r2SCAN meta-GGA predicts that AlGa9In2 in P4/mmm has a product of resistivity and electron mean free path along the least favourable axis of 16.4 ×10⁻¹⁶ Ω m². r2SCAN meta-GGA gives EuAuP in P63/mmc a product of resistivity and electron mean free path along the least favourable axis of 123 ×10⁻¹⁶ Ω m² and a spin polarization P of the electric current of 76 %. r2SCAN meta-GGA gives Ir2TaScLa in I-4m2 a product of resistivity and electron mean free path along the least favourable axis of 25.3 ×10⁻¹⁶ Ω m². r2SCAN meta-GGA gives In2PtPd in P4/mmm a product of resistivity and electron mean free path along the least favourable axis of 10.7 ×10⁻¹⁶ Ω m². r2SCAN meta-GGA gives Ni8Fe2Ge in C2/m a product of resistivity and electron mean free path along the least favourable axis of 12.6 ×10⁻¹⁶ Ω m² and a spin polarization P of the electric current of 75 %. r2SCAN meta-GGA predicts that Fe5MnHf6 in Immm has a product of resistivity and electron mean free path along the least favourable axis of 22.8 ×10⁻¹⁶ Ω m². r²SCAN+rVV10 predicts that BiSb2As in R3m has a product of resistivity and electron mean free path along the least favourable axis of 81.2 ×10⁻¹⁶ Ω m². r2SCAN meta-GGA predicts that ZrPS in Immm has a product of resistivity and electron mean free path along the least favourable axis of 237 ×10⁻¹⁶ Ω m². r2SCAN meta-GGA gives AuPt3Sr2Si4 in P-4m2 a product of resistivity and electron mean free path along the least favourable axis of 59.3 ×10⁻¹⁶ Ω m². r2SCAN meta-GGA predicts that RhGe2 in C2/m has a product of resistivity and electron mean free path along the least favourable axis of 39.1 ×10⁻¹⁶ Ω m². r²SCAN+rVV10 gives Sr5Ba2Sb3O2 in I4/mmm a product of resistivity and electron mean free path along the least favourable axis of 260 ×10⁻¹⁶ Ω m² and a spin polarization P of the electric current of 27 %. r2SCAN meta-GGA predicts that AlTiRu2 in P4/mmm has a product of resistivity and electron mean free path along the least favourable axis of 11.6 ×10⁻¹⁶ Ω m². r2SCAN meta-GGA gives Zr2Ta4C3P3 in C2/c a product of resistivity and electron mean free path along the least favourable axis of 26.0 ×10⁻¹⁶ Ω m². r2SCAN meta-GGA predicts that Pd2LaP2 in P4/nmm has a product of resistivity and electron mean free path along the least favourable axis of 51.1 ×10⁻¹⁶ Ω m². r2SCAN meta-GGA gives TiPt5Zn4 in P4/mmm a product of resistivity and electron mean free path along the least favourable axis of 16.7 ×10⁻¹⁶ Ω m². r2SCAN meta-GGA gives Zr5CaN6 in C2/m a product of resistivity and electron mean free path along the least favourable axis of 15.7 ×10⁻¹⁶ Ω m². r2SCAN meta-GGA predicts that ZnMnSc2C in P4/mmm has a product of resistivity and electron mean free path along the least favourable axis of 19.7 ×10⁻¹⁶ Ω m². r2SCAN meta-GGA predicts that Al2Pd3Ti4 in C2/m has a product of resistivity and electron mean free path along the least favourable axis of 27.1 ×10⁻¹⁶ Ω m². r2SCAN meta-GGA gives Pt2Si3 in Pnma a product of resistivity and electron mean free path along the least favourable axis of 111 ×10⁻¹⁶ Ω m². r2SCAN meta-GGA gives MgIn in Cm a product of resistivity and electron mean free path along the least favourable axis of 13.7 ×10⁻¹⁶ Ω m². r2SCAN meta-GGA gives Al4Fe8U in I4/mmm a product of resistivity and electron mean free path along the least favourable axis of 19.4 ×10⁻¹⁶ Ω m² and a spin polarization P of the electric current of 52 %. r2SCAN meta-GGA predicts that SrMg7Zn5 in Imm2 has a product of resistivity and electron mean free path along the least favourable axis of 18.3 ×10⁻¹⁶ Ω m². r2SCAN meta-GGA gives Ni14CoMg in Amm2 a product of resistivity and electron mean free path along the least favourable axis of 10.9 ×10⁻¹⁶ Ω m² and a spin polarization P of the electric current of 64 %. r2SCAN meta-GGA gives Sc2NiSi2 in C2/m a product of resistivity and electron mean free path along the least favourable axis of 27.2 ×10⁻¹⁶ Ω m² and a spin polarization P of the electric current of 18 %.